First-principles data

Task: estimate the r2SCAN+rVV10 result for polar orthorhombic ZrO2 with Ge substituting for 6.25% of the cations (Zr30Ge2O64 SQS supercell, one configuration, matched to the polar phase's (111) plane at -1% biaxial strain, own lowest-energy orientation).
Answer: effective coordination number of Ge 5.4, mean Ge bond length 1.906 angstrom, effective coordination number of Zr 6.5, mean Zr bond length 2.129 angstrom, effective coordination number of O 3.2 and mean O bond length 2.109 angstrom